Calculations on the F_i-Mn_Ga complex in wurtzite gallium nitride [P63mc, hexagonal] (charge 0, spin 3/2, about Cs symmetry, nucleus: Ga with 4 N at 1.93 to 1.96 Å, 3.19 Å from the atom with the most spin, mean of 2 alike) with DD-PBE0 on HSE06 geometries yield a ⁶⁹Ga nuclear quadrupole coupling eQV_zz/h of 7.31 MHz and a site spin magnetisation (Voronoi-cell integration) of 0.003 electrons.